Computed values

Compound & Space group & System & Method & Remark & Result \\
\hline
Mg4ZnSe2Te3 & R3m & - & GGA-PBEsol & - & average volume per atom 29.4 Å³/atom \\
CsYIn$_2$Br$_6$ & R3 & - & LDA & doubtful: it relaxed to a cell whose proportions differ from the given one's by over 8% & electron effective mass 0.90 m_e \\
TaMoAs2 & Imm2 & -1% biaxial strain in the (100) plane & r²SCAN & - & e-ph coupling constant 0.306; electron mean free path at 300 K 8.044 nm \\
CaTi2Ir2 & I4/mmm & - & GGA-PBEsol & - & resistivity–mean free path product in the basal plane 16.80 10⁻¹⁶ Ω m²; ρλ product along [001] 13.25 10⁻¹⁶ Ω m²; ν (Hill average) 0.379; longitudinal wave velocity of the polycrystalline aggregate 4.531 km s⁻¹; transverse wave speed c$_T$ in a polycrystalline solid 1.998 km s⁻¹; Θ$_D$ (elastic) 251.6 K \\
Rb$_2$FeBr$_4$ & I4/mmm & - & r²SCAN+rVV10 & not the ground state; doubtful: it includes the strain energy of another functional's geometry & ΔE$_f$ -1.63 eV/atom \\
RuIr$_3$ & Fmmm & - & HSE & - & calculated bandgap energy 0.00 eV \\
Pt$_2$AgB & Cmmm & - & r²SCAN+SOC & - & near-Fermi-level density of states (DOS, window half-width ≈ 0.4 eV) 0.340 states/eV per atom \\
Sn$_2$AsS & R-3m & - & MACE-MPA-0 (machine-learned potential) & - & average volume per atom 24.4 Å³/atom \\
AlV$_3$O$_6$ & R3 & - & GGA-PBEsol & not the ground state & bulk modulus B$_0$ 39 GPa \\
Ag$_2$Zn & I4/mmm & +1.2% biaxial strain in the (100) plane & MACE-MPA-0 (machine-learned potential) & doubtful: it relaxed to a cell whose proportions differ from the given one's by over 8% & minimum optical phonon frequency ω$_{min}$ at the Γ point (imaginary modes negative) 81.00 1/cm \\
AgCl4In & I-4 & at 1.5 GPa & r²SCAN & - & minimum optical phonon frequency ω$_{min}$ at the Γ point (imaginary modes negative) 31.33 1/cm; average electronic part of the relative permittivity 3.173; isotropically averaged refractive index n(λ → ∞) 1.781 \\
ordered K$_{0.5}$Rb$_{0.5}$IO$_3$ & Pm & - & SevenNet-l3i5 (machine-learned potential) & - & average volume per atom 19.2 Å³/atom \\